Computed values

At the PBEsol level, Pb2CdS2Te [Cm] shows a V/N of 26 Å3/atom. At the PET-OMAD-S (machine-learned potential) level, CdSiN2 [R-3m] shows a V/N of 15 Å3/atom. According to PBEsol, V2WO8 [Cm] has a V/N of 13 Å3/atom. According to PBEsol+D3, Li2BaS2 [I4/mmm] has a V/N of 19 Å3/atom. At the EAM (force field) level, TiTaAl6 [P4/mmm] shows a V/N of 17 Å3/atom. According to MACE-MPA-0 (machine-learned potential), Na2TlInBr4 [P2/m] has a V/N of 33 Å3/atom. At the PET-MAD-S 1.6+D3(BJ) (machine-learned potential) level, Cs3K2AgSb2 [R-3m] shows a V/N of 40 Å3/atom. According to HSE06, NbMo4 [R-3m] has a V/N of 16 Å3/atom.